GaAs [P42/mnm], Bi substituting for As, 1 in 16; r²SCAN; unit cell dimension a 6.973 Å; lattice constant c 4.037 Å; mean dopant–neighbour distance over the 4 closest atoms 2.660 Å; change in cell volume per atom 2.170 %
MgYRh [P31m, no. 157], substitutional Hf impurity at the Y site (Hf(Y)), 1 out of 9; r2SCAN+D3(BJ)-ATM+SOC (remark: doubtful: it includes the strain energy of another functional's geometry); substitutional energy 0.58 eV